First-principles data

rhombohedral In4NAs2Sb [R3m], neutral antisite Sb on the In sublattice (Sb_In) (next to 1 As and 3 N), 32-atom cell, from the pure elements; r²SCAN+SOC (remark: doubtful: it includes the strain energy of another functional's geometry); formation energy: 1.14 eV
monoclinic Ga2Al2P3As [Pm], neutral vacant Al site (Va_Al) (next to 2 As and 2 P), 32-atom cell, from the pure elements; PBEsol+D3(BJ) (remark: doubtful: it includes the strain energy of another functional's geometry); formation energy: 4.34 eV
δ-Al3Ni2 [P-3m1], Li dopant on an Al site (Li_Al) (6-fold site), 1 in 18; PBEsol; density of states within about 0.4 eV of the Fermi level: 0.325 states/eV per atom
tetragonal RhPd8 [I4/mmm], (110) slab, 11.6 Å film; vdW-DF2; work function: 5.53 eV
RuPd2Ni3GeSi2 [Amm2]; PBEsol; formation energy: -0.53 eV/atom
monoclinic BaSrZr2As4O16 [C2/m]; PBEsol (remark: doubtful: the cell and its end members may not have kept one structure); energy of mixing from BaZrAs2O8 and SrZrAs2O8 in the C2/m structure: 3.589 meV/atom
HfTiSnS6, free-standing 2D crystal; HSE06; theoretical widest gap near the Fermi level: 1.411 eV; theoretical gap between filled and empty levels: 1.411 eV
orthorhombic Cu2SnTe3 [Imm2], (100) slab, 4.3 Å film; PBEsol (remark: doubtful: this method may have relaxed the cell to another structure than the given one); work function: 4.83 eV
Ni2TeSe3 [R-3m]; rVV10; formation energy: -0.20 eV/atom
tetragonal Mg2ScZn [P4mm], (110) slab, 17.8 Å film; HSE06; work function: 3.52 eV
Ag2SnSe3 [Cmc21]; HSE06; volume: 28.2 Å³/atom
hexagonal ThPtAl [P-62m], (10-10) slab, 18.7 Å film; TASK; density of states within about 0.2 eV of the Fermi level: 0.456 states/eV per atom
tetragonal Ag5ZnP [P4/mmm]; HSE06; volume: 17.9 Å³/atom
AgInSTe [Cc]; r2SCAN; volume: 28.9 Å³/atom
monoclinic HfZrTaTiO8 [P2]; optPBE-vdW (remark: doubtful: it includes the strain energy of another functional's geometry); formation energy: -3.38 eV/atom
CoPt, thin film exposing the (001) face, about 7 Å thick, with Rh for the outermost Pt; PBEsol (remark: doubtful); net magnetic moment: 1.33 μB/atom
orthorhombic TaNb2WP4 [Pmm2], neutral N interstitial defect (N_i), 32-atom cell; PBEsol (remark: doubtful: the average over energy may be far from the value at the Fermi level itself, and can even change the other way); density of states within about 0.4 eV of the Fermi level: 0.335 states/eV per atom
MgLa2GeO6 [R-3], Na substituting for La, 1 in 8; HSE06; theoretical widest gap near the Fermi level: 5.965 eV; theoretical gap between filled and empty levels: 0.000 eV; net spin moment of the cell: 2 μB; largest spin moment on one atom: 0.225 μB
EuOF [R-3m], (0001) surface, 6.4 Å film; PBEsol; theoretical band gap: 0.00 eV
tetragonal La2Hf2O5Se2 [I4/mmm]; r²SCAN+rVV10; hole mass (harmonic mean over directions): 0.569 m_e
In2Al5Sb7 [I-4m2], neutral Sb-on-In antisite, 28-atom cell; HSE06; theoretical widest gap near the Fermi level: 0.502 eV; theoretical gap between filled and empty levels: 0.502 eV
Ca2CdAsBi [Cmc21]; PBEsol (remark: without LO-TO splitting); highest zone-center phonon frequency: 214 cm-1
Co2Ag2Cu3 [C2/m]; EAM (force field) (remark: doubtful: it relaxed to a cell whose proportions differ from the given one's by over 8%); lowest optical phonon at the zone centre (negative if imaginary): 98.13 cm⁻¹
orthorhombic ordered WS1.5Se0.5 [Imm2], neutral vacant Se site (Va_Se), 24-atom cell, from the pure elements; HSE06+D3(BJ) (remark: doubtful: it includes the strain energy of another functional's geometry); formation energy: 3.66 eV
triclinic K2Mg2CuAgSe4 [P-1]; r2SCAN; bulk modulus: 19 GPa
SrAgZnSi2 [I-4m2], (100) surface, 8.5 Å film; BLYP; density of states within about 0.2 eV of the Fermi level: 0.371 states/eV per atom
orthorhombic InI2 [Pnna], (001) slab, 5.5 Å film; SG4 (remark: doubtful: it includes the strain energy of another functional's geometry); surface energy: 0.00 J/m2
tetragonal Ni2GaSi [P4/mmm], (110) slab, 5.9 Å film; WC (remark: doubtful: it includes the strain energy of another functional's geometry); surface energy: 1.29 J/m2
double perovskite Ba2CdTeO6, (110) slab, 11.8 Å film; r2SCAN; electron affinity: 4.47 eV
tetragonal AgIn3As2S2 [P-4m2], neutral vacant In site (Va_In) (next to 2 As and 2 S), 32-atom cell; r²SCAN+D3(BJ); theoretical widest gap near the Fermi level: 0.269 eV; theoretical gap between filled and empty levels: 0.000 eV
rhombohedral La2ZnPtO6 [R-3], (11-20) slab, 11.4 Å film; HSE06; theoretical smallest direct gap: 2.214 eV
tetragonal TiPtAu [P4/nmm], (001) slab, 8.5 Å film; r²SCAN+rVV10; work function: 5.13 eV